PBEsol ΔSCF on r2SCAN+rVV10 geometries predicts that a surface Ti atom (bonded to 5 O, and to O of the adsorbate; 1.6 Å below the adsorbate-free surface's top heavy atom) beside the adsorbed product of the step O-Ti(NMe2)3* + O3 → O-Ti(NMe2)2(NMeCH2-OOOH)* (earlier: Ti(NMe2)4 binds at O-H and loses NMe2 as HNMe2) on hydroxyl-covered anatase TiO2(001) with a terminal OH density of 4.7 × 10¹⁴ cm⁻² (adsorbed at a surface density of 0.78 × 10¹⁴ per cm²) (remark: its lab check passed, but had no case like this; the real surface's full reconstruction is left out; its calibration, in a metal, may not carry over; the product may have lower forms; less sure, as electrons probably drifted into a level that the hole pulls down; less sure for a transition metal in a compound) has a core-level Ti 2p3/2 binding energy (from the vacuum level of the adsorbate-free surface, calibrated to one measured line) of 463.07 eV.